Calculated properties

## AlNb3(PO4)6 (R3)
HSE06 hybrid DFT results
optical permittivity ε_opt: 3.04
refr. index: 1.74
birefringence Δn: 0.034
R (below Eg): 0.074
optical polarizability: 45.5 Å³ per formula unit

## V2O3 (P-1)
HSE06 hybrid DFT results
optical permittivity ε_opt: 5.19
refr. index: 2.28
birefringence Δn: 0.216
R (below Eg): 0.152
optical polarizability: 7.44 Å³ per formula unit

## BaCu2O4 (I41/a)
HSE06 hybrid DFT results
optical permittivity ε_opt: 6.33
refr. index: 2.52
birefringence Δn: 0.563
R (below Eg): 0.186
optical polarizability: 14.2 Å³ per formula unit

## TlV3O8 (P21/m)
r2SCAN meta-GGA results
optical permittivity ε_opt: 4.91
lattice contribution to the static dielectric constant: 17.3
refr. index: 2.22
birefringence Δn: 0.329
R (below Eg): 0.143
optical polarizability: 22.1 Å³ per formula unit

## Sr5CaO6 (C2/m)
HSE06 hybrid DFT results
optical permittivity ε_opt: 3.37
refr. index: 1.83
birefringence Δn: 0.001
R (below Eg): 0.087
optical polarizability: 21.0 Å³ per formula unit

## gamma-FeO(OH) (Cmc21)
r²SCAN+U+rVV10 and HSE06 results
optical permittivity ε_opt: 4.37
lattice contribution to the static dielectric constant: 9.01
refr. index: 2.09
birefringence Δn: 0.392
R (below Eg): 0.124
optical polarizability: 4.65 Å³ per formula unit
measured: refractive index 2.2 (lepidocrocite, γ, at 589 nm, middle principal value); FeO(OH) (goethite, Pnma): size of the birefringence 0.15 (at 589 nm)

## BaAlGeH (P3m1)
r2SCAN meta-GGA results
optical permittivity ε_opt: 12.3
lattice contribution to the static dielectric constant: 5.64
refr. index: 3.51
birefringence Δn: 0.432
R (below Eg): 0.310
optical polarizability: 16.2 Å³ per formula unit

## BaRu2O6 (P-31m)
PBEsol+U results
optical permittivity ε_opt: 8.01
lattice contribution to the static dielectric constant: 10.9
refr. index: 2.83
birefringence Δn: 1.120
R (below Eg): 0.228
optical polarizability: 22.1 Å³ per formula unit

## Ag7AlF12 (P-1)
HSE06 hybrid DFT results
optical permittivity ε_opt: 4.63
refr. index: 2.15
birefringence Δn: 0.802
R (below Eg): 0.133
optical polarizability: 35.5 Å³ per formula unit

## W2MoTe6 (P3m1)
HSE06 hybrid DFT results
optical permittivity ε_opt: 13.2
refr. index: 3.64
birefringence Δn: 1.522
R (below Eg): 0.324
optical polarizability: 45.8 Å³ per formula unit

## NdTa3O9 (P21/m)
HSE06 hybrid DFT results
optical permittivity ε_opt: 4.52
refr. index: 2.13
birefringence Δn: 0.117
R (below Eg): 0.130
optical polarizability: 21.6 Å³ per formula unit

## SmSbO4 (P21/c)
HSE06 hybrid DFT results
optical permittivity ε_opt: 3.91
refr. index: 1.98
birefringence Δn: 0.054
R (below Eg): 0.108
optical polarizability: 9.16 Å³ per formula unit

## BaCaTa2O7 (Immm)
HSE06 hybrid DFT results
optical permittivity ε_opt: 4.01
refr. index: 2.00
birefringence Δn: 0.038
R (below Eg): 0.112
optical polarizability: 18.5 Å³ per formula unit

## Ca2MgTeO6 (P21/c)
r2SCAN meta-GGA results
optical permittivity ε_opt: 3.45
lattice contribution to the static dielectric constant: 9.26
refr. index: 1.86
birefringence Δn: 0.015
R (below Eg): 0.090
optical polarizability: 12.5 Å³ per formula unit

## Cs2Zr(IO3)6 (R-3)
HSE06 hybrid DFT results
optical permittivity ε_opt: 3.45
refr. index: 1.86
birefringence Δn: 0.023
R (below Eg): 0.090
optical polarizability: 51.5 Å³ per formula unit

## Ba2HfZrO6 (Fm-3m)
r2SCAN meta-GGA results
optical permittivity ε_opt: 4.41
lattice contribution to the static dielectric constant: 40.2
refr. index: 2.10
birefringence Δn: 0.000
R (below Eg): 0.126
optical polarizability: 18.7 Å³ per formula unit